Calculations on nucleophilic cleavage of the Ge–H bond in GeH₂(GeH₃)–H (a cluster model for Ge) by the F⁻ anion in aqueous media (3 further explicit waters, etchant at 1 mol/L, direct path with no adduct) with ωB97M-V/SMD//B3LYP-D4 (remark: this method missed its lab check) yield a ΔG of the reactant complex vs. separated reactants (25 °C) of 33.1 kJ mol⁻¹, a Gibbs energy of the activated complex minus that of the isolated reactants at 25 °C (Ge–F formation and Ge–H rupture with transfer of hydrogen) of 175.7 kJ mol⁻¹ and a Gibbs free energy of the product complex relative to the separated reactants at 25 °C of 53.5 kJ mol⁻¹.